DFT (PBEsol) run on monoclinic TiV5 (No. 12), (101) slab finished: electron work function = 3.78 eV
r2SCAN meta-GGA run on cubic Fe3Sn7 (No. 229), (100) slab finished: electron work function = 4.38 eV
r2SCAN+rVV10 run on tetragonal La2SnSe (No. 141), (001) slab finished: electron work function = 3.47 eV
r2SCAN meta-GGA run on AlB2-type ScB2 (P6/mmm), (10-12) surface finished: electron work function = 3.87 eV [measured: ScB2 (P6/mmm): work function 2.9 eV (Richardson constant 4.6 A/cm2K2)]
r2SCAN meta-GGA run on hexagonal Tc3Co (No. 194), (10-10) slab finished: electron work function = 4.68 eV
r2SCAN meta-GGA run on monoclinic Co5Ir3 (No. 15), (221) slab finished: electron work function = 4.98 eV
r2SCAN meta-GGA run on monoclinic PdP2 (palladium diphosphide) (No. 15), (100) slab finished: electron work function = 5.25 eV
r2SCAN meta-GGA run on β-tungsten monoboride, (010) slab finished: electron work function = 4.56 eV
r2SCAN meta-GGA run on orthorhombic CaCo2Ga3 (No. 63), (100) slab finished: electron work function = 3.29 eV
r2SCAN meta-GGA run on Ni4GeB (P21/m), (201) surface, no spin finished: electron work function = 4.74 eV
r2SCAN meta-GGA run on orthorhombic Zr3NiO (No. 63), (130) slab, NM calculation finished: electron work function = 3.63 eV
r2SCAN meta-GGA run on orthorhombic CrWO4 (No. 65), (010) slab finished: electron work function = 4.92 eV